DFT results

rhombohedral MoS2, bromine-for-sulfur substitution, 3a site, CN = 3 (Mo), d_avg = 2.40 Å by r²SCAN+rVV10 with HSE06 band edges (remark: a charge may not be stable; this method missed its lab check) => acceptor ionization energy (0/−1) 1.37 eV, (0/−1) CTL below the CBM 0.06 eV
an extra Mo atom in amorphous TeO2, mean over cells' lowest sites by r2SCAN (remark: not checked against measurements; a learned potential made the glass) => (+6/+5) CTL above the VBM 1.11 eV
GaAl3P4 [P-43m], interstitial O, an ordered alloy by HSE06 (remark: a lower state may be missing; this method missed its lab check) => (0/−2) CTL above the VBM 1.67 eV, (0/−2) CTL below the CBM 0.63 eV
interstitial B inside the layer in free-standing monolayer 1T-SnS2 by r²SCAN+rVV10 (remark: such values missed their lab check) => (+2/+1) CTL above the VBM -0.20 eV, (+2/+1) CTL below the CBM 2.16 eV, ε(+2/+1) − E_vac -7.32 eV
Fe-for-Zr substitution in a freestanding 1T-phase ZrSe2 monolayer by HSE06 (remark: a shallow level, mostly set by the cell's size; depends on the cell's size; such values missed their lab check) => acceptor ionization energy (0/−1) 0.20 eV, (0/−1) CTL below the CBM 1.01 eV, ε(0/-1) − E_vac -5.98 eV
monoclinic HfO2 [P21/c], Ba on Hf's site next to S on O's site, in its lowest form at each charge by DD-r²SCAN (remark: its two charges lie on unlike sites or axes; not checked against measurements) => (0/−2) CTL above the VBM 3.18 eV, pressure dependence of the (0/-2) level above E_V, d(E_T − E_V)/dP 9 meV/GPa, pressure coefficient of the depth of the (0/-2) charge transition level below the conduction band edge -1 meV/GPa
bixbyite Y2O3, iron-for-yttrium substitution, Y site surrounded by 6 O atoms averaging 2.28 Å away, m_tot(q = -1) = 4 μB, m_tot(q = -2) = 3 μB, q = -1 not in its ground-state configuration by r2SCAN (remark: this method missed its lab check) => (−1/−2) CTL above the VBM 4.24 eV, (−1/−2) CTL below the CBM 0.43 eV
β-SiC, platinum-for-silicon substitution, lowest-energy configuration for each charge state by DD-r²SCAN (remark: the spin is unsure; not checked against measurements) => acceptor ionization energy (0/−1) 1.87 eV, pressure dependence of the (0/-1) level above E_V, d(E_T − E_V)/dP 6 meV/GPa, pressure coefficient of the depth of the (0/-1) charge transition level below the conduction band edge -8 meV/GPa
wurtzite ZnO [P63mc], tellurium-for-oxygen substitution, total magnetization (μB): 0 for q = +4, 1 for q = +3, metastable minimum for q = +3 by DD-r²SCAN (remark: the same atoms are lower as another defect; one charge is never the lowest (negative U); an unsure charge correction) => (+4/+3) CTL above the VBM 0.80 eV, (+4/+3) CTL below the CBM 2.55 eV
zinc-blende GaAs [F-43m], Sn on Ga's site next to a vacancy of As, net spin 0 μB at charge 0 and 1 μB at charge -1 by HISS (remark: the same atoms are lower as another defect; this method missed its lab check) => acceptor ionization energy (0/−1) 1.33 eV, (0/−1) CTL below the CBM 0.39 eV
diamond cubic Si [Fd-3m], N on Si's site next to interstitial Ni, net spin 0 μB at charge +1 and 1 μB at charge 0, in a metastable form at charge 0 by HISS (remark: this method missed its lab check) => (+1/0) CTL above the VBM 0.51 eV, donor ionization energy (+1/0) 0.91 eV
cubic Sc2O3, nitrogen-for-oxygen substitution, net magnetization 0 μB (q = +1), 1 μB (q = 0) by r2SCAN (remark: this method missed its lab check) => (+1/0) CTL above the VBM 0.96 eV, donor ionization energy (+1/0) 3.48 eV